DFT results

According to HSE06 on r2SCAN+rVV10 geometries, a t-Hf$_{0.5}$Zr$_{0.5}$O$_{2}$ (110) slab in vacuum (P42/nmc, 8 cation layers) (indexed using lattice parameters 3.6, 3.6 and 5.2 Å, alternating planes of hafnium and zirconium, uptake of 2 H$_{2}$O per 26 Å² cell on each face) (remark: not checked against measurements; it may have no barrier to the lower form; sensitive to the arrangement of H; only metastable; the k-mesh can miss a band edge) has an E$_{vac}$ − E$_{VBM}$ averaged over both surfaces of 6.68 eV, a mean electron affinity of the two faces of 0.75 eV and a calculated band gap (counting any surface states) of 5.93 eV.
At the one-shot HSE06 on r2SCAN+rVV10 orbitals and geometries level, a free-standing (100) slab of polar orthorhombic (Pca21) HfO$_{2}$ with 6 cation layers (polarization axis c, -1.5% applied biaxial strain, adsorbate-free) (remark: this method missed its lab check; the k-mesh can miss a band edge) shows an ionisation energy from the bulk band edge (mean of both faces) of 8.90 eV.